At the HISS level, interstitial C in monoclinic HfO2 (space group P21/c) (net spin 0 μB at charge +4 and 1 μB at charge +3, in a metastable form at charge +4) (remark: one charge is never the lowest (negative U); such values missed their lab check) shows a PL band width W(0 K) for electron capture by the +4 state of 0.56 eV.